First-principles data

Calculations on MgCp2 adsorbed on bare wurtzite ZnO(10-10) (coverage 0.75 per nm², intact) with r²SCAN+rVV10 (remark: partly dissociated, with a bond stretched by over 18%) yield a shortest bond from adsorbate C to surface Zn of 2.31 Å, a shortest bond from adsorbate Mg to surface O of 1.99 Å, a largest change in Mg-C bond length on adsorption of 1.654 Å, a largest change in C-C bond length on adsorption of 0.024 Å and a largest change in C-H bond length on adsorption of 0.015 Å.